Crystal; Space group; Theory; Remark; K/μ; v_l [km/s]; Transverse sound velocity [km/s]; Average sound velocity [km/s]; Debye temperature [K]; Glass limit of κ_lat [W m-1 K-1]
LaScPt2Zn2; P-3m1, trigonal; DFT-r2SCAN; metallic, and in good metals electrons carry most of the heat; 5.27; 3.60; 1.40; 1.59; 175; 0.49
CaAu2GaAl; P4/nmm, tetragonal; DFT-r2SCAN; metallic, and in good metals electrons carry most of the heat; 3.51; 3.68; 1.67; 1.88; 206; 0.53
La3Si3Cl2; C2/m, monoclinic; r2SCAN+rVV10; metallic, and in good metals electrons carry most of the heat; 1.75; 4.98; 2.84; 3.15; 320; 0.69
TbCuSi; P63/mmc, hexagonal; DFT-r2SCAN; metallic, and in good metals electrons carry most of the heat; 1.67; 4.96; 2.86; 3.18; 357; 0.85
Sc2ZrFeCu2Al3; Amm2; DFT-r2SCAN; metallic, and in good metals electrons carry most of the heat; 2.16; 5.93; 3.17; 3.54; 414; 1.0
Ba2Pt3AuSi4; P-4m2, tetragonal; DFT-r2SCAN; metallic, and in good metals electrons carry most of the heat; 2.33; 3.97; 2.07; 2.32; 255; 0.61
Ir2TaAl; I4/mmm, tetragonal; DFT-r2SCAN; metallic, and in good metals electrons carry most of the heat; 2.51; 5.06; 2.58; 2.89; 350; 0.94
ZrIrCu4; F-43m, cubic; DFT-r2SCAN; metallic, and in good metals electrons carry most of the heat; 2.64; 5.10; 2.56; 2.87; 361; 1.0
AcMgAgP2; P3m1, trigonal; DFT-r2SCAN; -; 1.69; 4.64; 2.67; 2.96; 308; 0.68
Au2Zn2Sn; I4/mmm; DFT-r2SCAN; metallic, and in good metals electrons carry most of the heat; 5.38; 3.20; 1.24; 1.40; 157; 0.45
Sc2AlGe2; Immm, orthorhombic; DFT-r2SCAN; metallic, and in good metals electrons carry most of the heat; 1.62; 6.05; 3.52; 3.90; 440; 1.0
SrIn; Fdd2, orthorhombic; DFT-r2SCAN; metallic, and in good metals electrons carry most of the heat; 1.49; 3.40; 2.02; 2.24; 205; 0.39
Pt6ZnGa; P4/mmm, tetragonal; DFT-r2SCAN; metallic, and in good metals electrons carry most of the heat; 2.96; 4.35; 2.10; 2.36; 286; 0.79
MgTi3Zn4; Pmmm; DFT-r2SCAN; metallic, and in good metals electrons carry most of the heat; 2.25; 5.34; 2.82; 3.15; 375; 0.98
LiGdCl4; I41/a; DFT-r2SCAN; -; 3.28; 4.01; 1.87; 2.11; 220; 0.53
CuCo2FeCr8S16; R3m, rhombohedral; DFT-r2SCAN; -; 2.01; 6.25; 3.42; 3.81; 438; 1.1